Calculated properties

uncovered rutile SnO$_2$(110) surface, recoil ejection of Sn from the surface, kick along the outward normal to the Sn atom, which has 5 Sn-O bonds to the surface and lies 1.59 Å below the highest atom, 1.29 nm² cell at 0 K, one trajectory after a recoil of 16.08 eV by r2SCAN molecular dynamics → magnetic moment within the Sn's atomic spheres (at 89.61 fs) 0.19 μB, magnetic moment within the Sn's atomic spheres (at 110.61 fs) 0.38 μB, magnetic moment within the Sn's atomic spheres (at 134.61 fs) 0.46 μB